Calculated properties

Crystal & Case & Functional & Remark & Result \\
\hline
MeCpH adsorbed on Al-terminated D023-ZrAl3(110) & MeCpH: 1-methylcyclopentadiene & rev-vdW-DF2 & - & d$_{min}$(C–Al), adsorbate C to surface Al 2.10 angstrom; longest intra-adsorbate C-C bond length 1.53 angstrom \\
H-terminated Si(110) (one H per top-layer Si atom) & F atom (in C5H3F6O2; bonded to C; one of 6 alike) of reacted hexafluoroacetylacetone (enol) (turned into C5H3F6O2 (with H from the slab, on Si)), adsorbed at a surface density of 0.80 × 10¹⁴ per cm² & PBEsol ΔSCF on r2SCAN+rVV10 geometries & its lab check passed, but had no case like this; other products may be lower & binding energy E$_b$ of the fluorine 1s level with respect to the vacuum level of the surface without adsorbates (calibrated to one measured line) 692.96 eV \\